Simulation summary

- CoPt<sub>2</sub>Zn (P4mm, No. 99): DFT (PBEsol) volume 13 Å³ per atom
- TiMnInC (P6<sub>3</sub>mc, No. 186): r2SCAN meta-GGA net moment 0.8 μB per atom
- La<sub>2</sub>FeAlSe<sub>6</sub> (Fm-3m, No. 225): r2SCAN+rVV10 density of states within about 0.2 eV of the Fermi level 0.548 states/eV per atom, spin polarisation near the Fermi level -34.74 %, largest spin moment on one atom 3.244 μB
- copper sulfate (CuSO<sub>4</sub>) (C2/c, No. 15): DFT (PBEsol) energy of formation -1.2 eV per atom [experimental value: CuSO4 (Pnma): formation enthalpy -769.86 kJ/mol (298 K)]